Calculated properties

Cu2MoTi3 (P4/mmm), (110)-oriented surface, 6.7 Å film | r2SCAN | specific surface energy: 2.11 J/m²
Pt2TaMg (P4/mmm), (110)-oriented surface, 8.1 Å film | r2SCAN | workfunction: 4.55 eV
InMgCa (P4/nmm), (100)-oriented surface, 8.9 Å film | LDA | workfunction: 3.42 eV
Sc3C2 (P-3m1) | PBEsol | density of states within about 0.4 eV of the Fermi energy: 0.470 states/eV per atom
ZnCaO2 (P3121), (10-10)-oriented surface, 15.7 Å film | EV93 | electron affinity: 1.93 eV
GaAgLa6 (I4/mmm), (100)-oriented surface, 13.3 Å film | PET-OMat-S (machine-learned potential) | specific surface energy: 0.57 J/m²
Ga8Ni3Ca3 (P-1), silicon at the gallium position (SiGa) (7-fold site), 1 in 16 | HISS | density of states within about 0.4 eV of the Fermi energy: 0.236 states/eV per atom
In2ScN3 (Cc), lead at the indium position (PbIn) (site 2 of 2), 1 in 12 | r2SCAN | a-axis length: 10.64 Å | unit cell dimension b: 6.143 Å | cell length c: 6.682 Å | mean distance between the dopant and its 4 nearest neighbours: 2.271 Å | ΔV_atom/V_atom: 1.347 %
MnAg3F7 (Cm), (010)-oriented surface, 10.6 Å film | r2SCAN (remark: doubtful: it includes the strain energy of another functional's geometry) | specific surface energy: 0.38 J/m²
SnGaAu3 (P21/m), (010)-oriented surface, 8.4 Å film | WC (remark: doubtful: it includes the strain energy of another functional's geometry) | specific surface energy: 0.95 J/m²
Zn8Cd2Se7STe2 (C2) | r2SCAN | cell volume per atom: 24.6 Å³ per atom
Pt3La3P2, (001) slab, about 8 Å thick (on the ordered crystal's own axes), with Au for the outermost Pt | rMS-RPBEl | workfunction: 3.62 eV
SnAg2Ba5 (Fmmm), neutral missing tin atom (VSn), 32-atom cell | r2SCAN | density of states within about 0.4 eV of the Fermi energy: 0.932 states/eV per atom
Sc4FeTe (C2/c), (001) surface, 10.1 Å film | r2SCAN | nearest-neighbor distance averaged over all atoms: 2.559 Å | slab thickness d between the centres of the outermost atoms: 8.972 Å | shortest interatomic contact: 2.310 Å
CuAuRb2Te2 (C2/m) | PBEsol | theoretical band gap: 1.22 eV
Rh3BSn (I4/mcm) | HSE06 | density of states within about 0.2 eV of the Fermi energy: 0.246 states/eV per atom
CoRu3V4 (P4/mmm), (110)-oriented surface, 6.3 Å film | r2SCAN (remark: doubtful) | magnetic moment per atom: 0.30 μ_B/atom
InGa3N3As (Cm), (010) surface, 7.0 Å film | optB88-vdW | electron affinity: 4.72 eV
Ti2HfN3 (P4/nmm) | HSE12 | density of states within about 0.4 eV of the Fermi energy: 0.287 states/eV per atom
Pd2NiFe2Mn2 (I4mm) | HSE06 (remark: doubtful: it includes the strain energy of another functional's geometry) | enthalpy of formation: 0.15 eV atom⁻¹
RhMgSb (F-43m) | r2SCAN-L (remark: doubtful: it includes the strain energy of another functional's geometry) | enthalpy of formation: -0.51 eV atom⁻¹
FeTeO3F (P21/c), neutral Cu interstitial, 48-atom cell, from the pure elements | PBEsol (remark: not the ground state) | formation enthalpy: 0.86 eV
InAg4 (R-3m), (10-11)-oriented surface, 5.1 Å film | HSEsol | density of states within about 0.2 eV of the Fermi energy: 0.263 states/eV per atom
IrCoTi (Imma) | r2SCAN-L (remark: doubtful: it includes the strain energy of another functional's geometry) | enthalpy of formation: -0.40 eV atom⁻¹
HfZr2Ga2 (P4/mbm), Sn substituting for Ga, 1 in 12 | HSE12s | density of states within about 0.4 eV of the Fermi energy: 0.832 states/eV per atom
AlZr4 (I4/m) | MACE-MPA-0 (machine-learned potential) | lowest zone-centre optic mode frequency (negative when imaginary): 59.68 cm-1
Co2Ir3 (R-3m) | r2SCAN | cell volume per atom: 13.1 Å³ per atom
gallium orthovanadate (GaVO4) (C2/m), (001)-oriented surface, 12.4 Å film | r2SCAN+D3(BJ)-ATM | electron affinity: 4.84 eV
Ta2WMoP4 (P-6m2), (11-20) surface, 8.1 Å film | HSE06 | workfunction: 4.39 eV
cubic antiperovskite SnBa3O, silicon at the tin position (SiSn), 1 in 7 | PBEsol | ΔE_sub: 1.26 eV
VMo3Se8 (Pmm2), neutral missing molybdenum atom (Va_Mo) (site 3 of 3), 24-atom cell | r2SCAN+rVV10 | density of states within about 0.4 eV of the Fermi energy: 0.621 states/eV per atom
aragonite (calcium carbonate), (001)-oriented surface, 7.9 Å film | r2SCAN+D3(BJ) | E_vac − E_VBM: 5.25 eV